Computed values

substitutional Hf atom in the top layer of Mo(111) by rev-vdW-DF2 (remark: this method missed its lab check on pure metals) => reaction energy ΔE for host + Hf(s) → Hf-substituted host + Mo(s) -0.85 eV, segregation energy E_seg with respect to the same type of site at a depth of 5.2 Å (negative if this site is favoured) -0.69 eV
ruthenium replacing one molybdenum atom 2.3 Å below the tetragonal MoSi2(110) surface terminated by molybdenum and silicon by rev-vdW-DF2 (remark: this method missed its lab check on pure metals) => reaction energy ΔE for host + Ru(s) → Ru-substituted host + Mo(s) 0.14 eV, segregation energy E_seg with respect to the same type of site at a depth of 4.6 Å (negative if this site is favoured) -0.23 eV
substitutional Rh on the Si site 0.5 Å below the Si/Ti-terminated C54-TiSi2(131) surface, axis convention a < b < c by rev-vdW-DF2 (remark: this method missed its lab check on pure metals; metastable, as a structure with a displaced host atom lies lower) => reaction energy ΔE for host + Rh(s) → Rh-substituted host + Si(s) -0.09 eV, segregation energy E_seg with respect to the same type of site at a depth of 4.6 Å (negative if this site is favoured) -1.07 eV
Sc-terminated ScSi(010) surface with one Sc atom at 4.8 Å depth replaced by Hf, c shortest, b longest axis (c < a < b) by BEEF-vdW on rescaled rev-vdW-DF2 geometries (remark: the same calculation in rev-vdW-DF2 missed its lab check on pure metals; run without spin, though it may be magnetic) => reaction energy ΔE for host + Hf(s) → Hf-substituted host + Sc(s) 0.10 eV
Nb in place of one Ru atom 4.2 Å below the Ru(0001) surface by BEEF-vdW on rescaled rev-vdW-DF2 geometries (remark: the same calculation in rev-vdW-DF2 missed its lab check on pure metals) => reaction energy ΔE for host + Nb(s) → Nb-substituted host + Ru(s) -0.53 eV
single Ag-for-Ti substitution 5.1 Å under the mixed Si–Ti termination of TiSi(210), axes b < c < a by RPBE on rescaled rev-vdW-DF2 geometries (remark: the same calculation in rev-vdW-DF2 missed its lab check on pure metals) => reaction energy ΔE for host + Ag(s) → Ag-substituted host + Ti(s) 3.22 eV